Computed values

formula	symmetry	case	experiment	method	result
Co₃Ni₄Pd	#166	-	-	r2SCAN	ρ_calc 9.55 g/cm³; formation energy with respect to competing phases 77 meV atom⁻¹; cohesive energy E_c 4.56 eV atom⁻¹; density of states at the Fermi level 0.89 per eV per atom
HfAl₄GeSb	#129	-	-	r2SCAN	ρ_calc 5.86 g/cm³; formation energy with respect to competing phases 199 meV atom⁻¹; cohesive energy E_c 4.01 eV atom⁻¹; density of states at the Fermi level 0.29 per eV per atom
La(ClO2)(SO4)	P21/c	no spin	-	r2SCAN+rVV10	ρ_calc 4.02 g/cm³; cohesive energy E_c 4.69 eV atom⁻¹
ZrRuF₈	#10	-	-	r2SCAN+rVV10	ρ_calc 4.36 g/cm³; formation energy with respect to competing phases 36 meV atom⁻¹; cohesive energy E_c 4.96 eV atom⁻¹
SrMn₃HfN₅	#63	-	-	r2SCAN	ρ_calc 6.50 g/cm³; cohesive energy E_c 5.13 eV atom⁻¹; density of states at the Fermi level 0.06 per eV per atom
MoFe₃Au₃ZnSn	#71	-	-	r2SCAN	ρ_calc 11.96 g/cm³; formation energy with respect to competing phases 66 meV atom⁻¹; cohesive energy E_c 3.87 eV atom⁻¹; density of states at the Fermi level 0.43 per eV per atom
YC₃N₅	#10	-	-	r2SCAN+rVV10	ρ_calc 2.62 g/cm³; formation energy with respect to competing phases 88 meV atom⁻¹; cohesive energy E_c 6.24 eV atom⁻¹; density of states at the Fermi level 0.01 per eV per atom
In2B3	P21/c	-	-	r2SCAN	ρ_calc 5.57 g/cm³; cohesive energy E_c 4.61 eV atom⁻¹; density of states at the Fermi level 0.20 per eV per atom
NiAs-type MnSe	P63/mmc	-	MnSe (Fm-3m): density = 5.55 g/cm³ (288 K); MnSe (α, Fm-3m): cohesive energy = 697.9 kJ/mol (0 K, mass spectrometry)	r2SCAN	ρ_calc 5.63 g/cm³; formation energy with respect to competing phases 14 meV atom⁻¹; cohesive energy E_c 3.80 eV atom⁻¹
CuSnP	P63mc	-	-	r2SCAN+rVV10	ρ_calc 5.93 g/cm³; formation energy with respect to competing phases 192 meV atom⁻¹; cohesive energy E_c 3.62 eV atom⁻¹; density of states at the Fermi level 0.23 per eV per atom
TiRu₂	#194	-	-	r2SCAN	ρ_calc 9.19 g/cm³; formation energy with respect to competing phases 324 meV atom⁻¹; cohesive energy E_c 5.99 eV atom⁻¹; density of states at the Fermi level 0.95 per eV per atom
Rh₅As₄P	#14	-	-	r2SCAN+rVV10	ρ_calc 9.01 g/cm³; formation energy with respect to competing phases 58 meV atom⁻¹; cohesive energy E_c 5.08 eV atom⁻¹; density of states at the Fermi level 0.22 per eV per atom